Computed values

crystal	space group	functional	result
Sn3P4O14	P2_1/c	DFT (r2SCAN)	hole mass 5° off [10−1] 5.1 m_0; hole eff. mass (b direction) 7.0 m_0; hole mass 4° off [101] 13 m_0
strontium copper tantalum sulfide (SrCuTaS4)	P2_1/m	r2SCAN+rVV10	hole effective mass at 5 degrees from the direction perpendicular to the bc plane 1.6 m_0; hole eff. mass (b direction) 2.9 m_0; effective hole mass along a direction tilted 5° from the c axis 8.4 m_0
C5H8F4N2O	C2/c	r2SCAN+rVV10	effective hole mass along a direction tilted 4° from the c axis 15 m_0; hole eff. mass (b direction) 15 m_0; hole effective mass at 4 degrees from the direction perpendicular to the bc plane 18 m_0
lithium silver cerium bromide (LiAgCeBr6)	P-31c	r2SCAN+rVV10	in-plane (ab) hole effective mass 2.5 m_0; c-axis hole mass m_h,c 2.3 m_0
NaLiNb2O4	P-3m1	DFT (r2SCAN)	in-plane (ab) hole effective mass 0.56 m_0; c-axis hole mass m_h,c 1.7 m_0
GaSnF5	Immm	DFT (r2SCAN)	hole mass along the a-axis 0.95 m_0; c-axis hole mass m_h,c 3.2 m_0; hole eff. mass (b direction) 12 m_0
lithium actinium gold oxide (LiAc4AuO8)	Cmmm	DFT (r2SCAN)	hole mass along the a-axis 3.5 m_0; c-axis hole mass m_h,c 4.9 m_0; hole eff. mass (b direction) 5.7 m_0
RhRb2Cl4F2	C2/m	r2SCAN+rVV10	hole eff. mass (b direction) 4.8 m_0; hole effective mass m_h* at 4° from [100] 5.4 m_0; m_h* (4° from c*) 17 m_0